Simulation summary

formula  space group  case  theory  remark  result
clean Ta(110) surface  -  surface Ta atom (bonded to 10 Ta, and to Ge of the adsorbate; 0.1 Å above the adsorbate-free surface's top heavy atom) beside reacted GeH4 (split into GeH (on Ta) and 3 × H (on Ta)), surface coverage 0.81 nm⁻²  r2SCAN on r2SCAN+rVV10 geometries  other products may be lower  Ta Bader charge (ground state) 0.11 e; final-state Bader charge of Ta, including the core-hole charge -0.61 e
amorphous oxide with a metal composition of In:Ga:Zn = 1:2:1  -  Ga atom (bonded to 4 O at 1.84 to 1.87 Å) (the lower in coupling of 2 such), melt-quench model no. 7, without defects  r2SCAN with semicore states  such values missed their lab check; a learned potential made the glass; the sign means little, as η is near 1  NQCC C_Q for Ga-71 10.7 MHz
the aqueous cleavage of the Al-N bond of Al(NH2)2(NH3)-NHAl(NH2)2(NH3) (a cluster model of AlN) by HF with H3O⁺  -  3 further explicit waters, etchant at 1 mol/L, its parts already together, a path on which the metal first binds the new group  ωB97M-V/C-PCM//B3LYP-D4  this method missed its lab check; the change with temperature is unreliable; the metal has fewer neighbors than in many solids, so may react far more easily than its film; the metal may hold too few waters; ωB97M-V's barriers on metals are below measured ones; forms with a further bridge, which can be much lower, were left out  log10 of the per-bond transition state theory rate in s⁻¹ at 80 °C with 1 M preformed etchant complex 1.9
oxygen vacancy (V_O) in the vicinity of the Si4O5N2/Si(001) interface  -  1.3 Å into the Si from interface 2, total charge 0, reaction: Si-Si + H2 → Si-H + H-Si  HSE06 + transition-state theory with a kT/h prefactor  one path at one site in one model; not checked against measurements  log10(k_forward [s⁻¹]), ZPE included, at 125 °C 0.3; log10(k_forward [s⁻¹]), ZPE included, at 400 °C 5.7; decadic logarithm of the ZPVE-corrected rate constant of the reverse reaction in s⁻¹ at 125 °C -4.7; decadic logarithm of the ZPVE-corrected rate constant of the reverse reaction in s⁻¹ at 400 °C 2.7
H-passivated AlN(0001) (2×2) surface with N adatoms  -  reaction CH3(g) + H* → CH4(g) (abstraction by a radical) at a surface N adatom, 1.00 nm² surface cell  HSE06-D3(BJ)//r2SCAN+rVV10  r2SCAN+rVV10 missed its lab check on barriers; a higher saddle may lie on the way; an electron probably moves on adsorption; the barrier may be largely the molecule's release from another site; the surface has already gained unpaired spins  activation energy with respect to the adsorbed reactant 1.24 eV
polar orthorhombic (Pca21) ZrO2 with N on 3.12% of the anion sites and compensating vacancies on 1.56% of the O sites  -  (001) film at 0% biaxial strain, Zr32O61N2 cell, uniform polarization reversal through the tetragonal structure  DFT (LDA)  the same calculation in r2SCAN+rVV10 missed its lab check; real films switch at far lower fields  intrinsic E_c from the steepest slope of the path (forward) 9.1 MV/cm; E_c,int from the path's maximum slope, backward direction 6.3 MV/cm
CH3CH2OH on F-precovered Rh(111) (9.9 F/nm²)  -  surface cell area 1.01 nm²  rev-vdW-DF2  -  nearest surface Rh distance from adsorbate O 2.06 Å; d(C–H) in the adsorbate 1.10 Å; carbon–carbon bond length in the adsorbate 1.51 Å; d(C–O) in the adsorbate 1.47 Å; d(O–H) in the adsorbate 1.01 Å
4H-silicon carbide  -  Pd dopant on a Si site (PdSi), 4H polytype, charge -1, spin 3/2, on the hexagonal site of Si, about C3v symmetry, nucleus: C with 3 Si at 1.83 to 1.84 Å and 1 Pd at 2.09 Å, 2.09 Å from the atom with the most spin  DFT-HSE06  -  smallest-magnitude principal component of the carbon-13 HFC tensor 9.80 MHz; intermediate-magnitude principal value of the ¹³C hyperfine tensor 9.80 MHz; ¹³C hyperfine tensor eigenvalue with the largest absolute value 33.4 MHz; core-polarization contribution to the ¹³C isotropic hyperfine coupling constant -9.79 MHz
amorphous oxide with a metal composition of In:Ga:Zn = 5:1:6  -  O atom (bonded to 2 In and 2 Zn; 3.56 Å from the defect) at interstitial H (charge +1; as a hydroxyl; nearest metals Ga at 2.4 Å, In at 2.6 Å, Zn at 2.9 Å, In at 3.1 Å and In at 3.2 Å)  DFT-r2SCAN  such values missed their lab check; a learned potential made the glass  nuclear quadrupole coupling constant C_Q of ¹⁷O -2.80 MHz; EFG asymmetry parameter η 0.87
luzonite AlGa3As4  -  Nb dopant on a Ga site (NbGa), atomically ordered alloy  r2SCAN with HSE06 band edges  less sure for a partly filled d or f shell  transition level ε(1+/0) measured from the VBM 0.45 eV; transition level ε(1+/0) measured down from the CBM 1.22 eV
hydroxylated α-Al2O3(0001) termination with 15.3 μ-OH/nm²  -  Si atom (in a molecule with no bond to the surface; bonded to 2 N and 2 C) of intact adsorbed SiMe2(NMe2)2, surface coverage 0.73 nm⁻²  r2SCAN ΔSCF on r2SCAN+rVV10 geometries  not checked against measurements  Si 2p3/2 core-level shift (CLS) referenced to Si with 2 N and 2 C bonded neighbours in an isolated SiMe2(NMe2)2 molecule -0.38 eV; initial-state part of the Si 2p3/2 shift (relative to Si bonded to 2 N and 2 C in gaseous SiMe2(NMe2)2) 0.37 eV; final-state (screening) part of the Si 2p3/2 shift (relative to Si bonded to 2 N and 2 C in gaseous SiMe2(NMe2)2) -0.75 eV
the reaction PH* → H* + P* on Al/Cu-terminated θ-CuAl2(101)  -  -  rev-vdW-DF2  -  P-H bond length in the transition state (breaking bond) 1.95 Å; magnitude of the TS imaginary frequency with the slab atoms held fixed 823 cm-1; net atomic Bader charges summed over the adsorbate in the transition state -1.39 e; ΔE_ZPE‡ for the forward reaction -0.07 eV
clean Cu(111) surface  -  C atom (in CO; bonded to O, and to 3 Cu of the surface) of the adsorbed product of the step CCTBA → CO* + C11H10Co2O5* (CCTBA dissociates at its Co-C bond), surface coverage 1.14 nm⁻²  RPBE ΔSCF on r2SCAN+rVV10 geometries  its lab check passed, but had no case like this; the product may have lower forms  C 1s core-level binding energy (CLBE, Fermi-level reference, aligned to one measured peak) 285.52 eV
pristine (10-10) face of GaN  -  ordered monolayer of C6H6O (R-OH → RO* + H*, R = phenyl, H* on a surface anion)  rev-vdW-DF2  this kind of calculation missed its lab check  packing density with the lowest energy per molecule among 2.43, 3.04 and 4.06 3.04 molecules/nm²
In on Si's site near the interface of amorphous SiO2 on amorphous InGaZnO4 (model 2)  -  3.0 Å into the amorphous SiO2 from interface 1, at a site bonded to 4 O  DFT-HSE06  one site in one model; shallow levels aren't counted; a charge that is stable in HSE06 wasn't tried in r2SCAN  energetically favored charge state with the Fermi level at the top of the valence band of amorphous InGaZnO4 1 e; thermodynamically stable charge state for E_F at the a-InGaZnO4 CBM -1 e
antipolar orthorhombic (Pbca) Hf0.75Zr0.25O2 with Sr on 6.25% of the cation sites and compensating vacancies on 3.12% of the O sites  -  stress-free, one quasi-random Hf23Zr7Sr2O62 cell  HSE06 on r2SCAN+rVV10 geometries  not checked against measurements  calculated electronic band gap (counting any defect levels) 5.55 eV
zinc-blende SiGe  F-43m, #216  Co dopant on a Si site (CoSi), an ordered alloy, charge -1, spin 1, about Cs symmetry, nucleus: Si with 4 Ge at 2.41 to 2.42 Å, 3.85 Å from the atom with the most spin, mean of 2 alike  r2SCAN on HSE06 geometries  -  Voronoi spin population of the atom -0.014 electrons
germanium  -  C–N defect pair (CGe–NGe), at the measured lattice, charge 0, spin 1/2, about C3v symmetry, nucleus: Ge with 4 Ge at 2.44 to 2.50 Å, 3.88 Å from the atom with the most spin, mean of 6 alike  PBEsol on HSE06 geometries  the isotropic part lacks core polarization  isotropic ⁷³Ge hyperfine constant -2.89 MHz; ⁷³Ge axial hyperfine parameter b (defined by A∥ = a + 2b) -0.45 MHz
H interstitial in amorphous In-W-O (In:W = 14:1)  -  site average  r2SCAN + transition-state theory  a learned potential made the glass; not checked against measurements; in r2SCAN it would probably ionise first at most sites  log10 hopping rate [s⁻¹], easiest (lowest-E_a) H hop among metals, charge -1, 100 °C 0.9; log10 hopping rate [s⁻¹], easiest (lowest-E_a) H hop among metals, charge -1, 250 °C 4.4; log10 hopping rate [s⁻¹], easiest (lowest-E_a) H hop among metals, charge -1, 400 °C 6.4
reaction Co(Me-amd)2(g) + 8/3 O3(g) → Co(s) + 4 CO2(g) + 4 HCN(g) + 7 H2(g)  -  Me-amd: N,N'-dimethylacetamidinate  RPBE//rev-vdW-DF2  this method missed its lab check, putting depositions too far uphill  ZPE-uncorrected reaction energy (electronic energies only) -14.20 eV; thermodynamic driving force as ΔG of reaction at 200 °C, each gas at 1 bar -22.81 eV; thermodynamic driving force as ΔG of reaction at 300 °C, each gas at 1 bar -24.28 eV; thermodynamic driving force as ΔG of reaction at 400 °C, each gas at 1 bar -25.76 eV
Si3H8 adsorbed on Si-terminated CoSi2(111) precovered with 2.7 Me-amd per nm²  -  1.49 nm² cell, Me-amd: N,N'-dimethylacetamidinate  optB88-vdW//rev-vdW-DF2  the same calculation in rev-vdW-DF2 missed its lab check on clean surfaces; the layer has a lower arrangement that the search missed  surface binding energy of the adsorbate, E_b (negative if bound) -0.69 eV
amorphous oxide with a metal composition of In:Ga:Zn = 10:1:1  -  O atom (bonded to 3 In; 3.34 Å from the defect) at interstitial H (charge +1; as a hydroxyl; nearest metals In at 2.6 Å, Ga at 2.7 Å, In at 2.7 Å, In at 3.3 Å and In at 3.4 Å)  DFT-r2SCAN  such values missed their lab check; a learned potential made the glass; includes a lasting rearrangement of the glass  nuclear quadrupole coupling constant C_Q of ¹⁷O 4.03 MHz; EFG asymmetry parameter η 0.70
gaseous Ta(CH2SiMe3)Cl4  -  name: tetrachloro(trimethylsilylmethyl)tantalum  ωB97M-V//ωB97X-D3(BJ)  -  Ta 5d contribution to the orbital occupied by the extra electron at the optimized anion geometry 73 %; Cl 3p contribution to the orbital occupied by the extra electron at the optimized anion geometry 18 %; excess-electron orbital weight outside the occupied free-atom shells (relaxed anion) 6 %; root-mean-square radius of the excess electron's orbital at the optimized anion geometry 1.7 Å
amorphous In-Zn oxide (In:Zn = 1:3)  -  Zn atom (bonded to 4 O; 3.20 Å from the defect) at an O vacancy (charge 0; the missing O was bonded to 2 In and 1 Zn; nearest metals Zn at 1.2 Å, In at 1.9 Å, In at 2.1 Å, Zn at 3.2 Å and Zn at 3.4 Å)  HSE06 on r2SCAN geometries  such values missed their lab check; a learned potential made the glass  ⁶⁷Zn C_Q -26.7 MHz
NH3 surface species on a Ni2Al3(10-11) slab with aluminum termination  -  -  rev-vdW-DF2  this method missed its lab check  surface binding energy of the adsorbate, E_b (negative if bound) -1.12 eV
the reaction SiH3N(CH3)2* → SiH2N(CH3)2* + H* on Si-terminated tetragonal MoSi2(112) precovered with 6.5 Br per nm²  -  1.24 nm² cell  harmonic transition-state theory on RPBE//rev-vdW-DF2  the layer has a lower arrangement that the search missed; the surface itself rearranges; may be too fast, as any rise to the separated fragments isn't counted  log10 of the reactive sticking coefficient at 300 °C, neglecting site blocking by the layer -22.3
amorphous In-Ga oxide (In:Ga = 1:2)  -  O atom (bonded to 3 Ga; 2.91 Å from the defect) at an O vacancy with two H 3.5 and 4.1 Å away (charge 0; as two H on metals; the missing O was bonded to 1 In and 2 Ga; the metals nearest to the vacant site are Ga at 2.0 Å, In at 2.0 Å, Ga at 2.3 Å, In at 3.0 Å and In at 3.5 Å)  DFT-r2SCAN  not checked against measurements; a learned potential made the glass; with the core hole its sign may differ  O 1s BE shift (initial state only) vs. mean O BE of the defect-free film 0.20 eV; initial-state O 1s core-level binding energy shift relative to the same atom in the defect-free structure -0.02 eV
monoclinic zirconia  -  La–vacancy defect pair (LaZr–VO), charge -2, spin 1/2, on the O site with 3 Zr at a mean 2.09 Å, about C1 symmetry, nucleus: Zr with 7 O at 2.06 to 2.26 Å, 3.55 Å from the atom with the most spin  DD-PBE0 on HSE06 geometries  -  Voronoi spin population of the atom 0.009 electrons
O_i near the Al2O3/Al0.25Ga0.75N(0001) interface  -  4.8 Å into the Al0.25Ga0.75N from interface 1, the Ga face, (0001), of Al0.25Ga0.75N against Al2O3, bonded to 2 Al + 2 Ga at charge +2, bonded to 3 Al at charge -2  DFT-HSE06  one site in one model; includes a wider rearrangement of the stack; the defect moves or rebonds away from this site; this method missed its lab check; includes rebonding  ΔQ (+2/0) 36.1 amu^½ Å
c-indium oxide  -  N–Zn defect pair (NO–ZnIn), charge -1, spin 1/2, on the In site with 6 O at a mean 2.19 Å, about C1 symmetry, nucleus: In with 1 N at 2.11 Å and 5 O at 2.20 to 2.23 Å, 2.11 Å from the atom with the most spin  DFT-HSE06  the isotropic part lacks core polarization  ¹¹⁵In hyperfine A-tensor eigenvalue with the smallest absolute value -219 MHz; intermediate-magnitude principal value of the ¹¹⁵In hyperfine tensor -221 MHz; ¹¹⁵In hyperfine A-tensor eigenvalue with the largest absolute value -229 MHz
hexagonal La2O3(0001), initially bare, with 3.3 O per nm² each replaced by 2 Br  -  1.20 nm² surface cell  r2SCAN+rVV10  a rebuilt layer, which a real surface needn't reach; from a provisional projection  average ICOHP of the Br-La bonds for added Br coordinated to 3 La -2.36 eV; average Br–La ICOBI of added Br atoms coordinated to 3 La 0.40
MoC  P-6m2  Ge on C's site  optB86b-vdW on r2SCAN geometries  not checked against measurements  Ge impurity formation energy, referenced to bulk Ge and diamond 3.81 eV